DFT results

Q: What does r²SCAN+rVV10 give for MnAsS4 in C2/m?
A: The lattice constant a is 11.63 Å, the lattice constant b is 3.388 Å, the lattice constant c is 5.941 Å, the density is 3.713 g/cm³, the mean distance to the nearest neighbour is 2.339 Å and the β of the conventional cell is 99.58 °.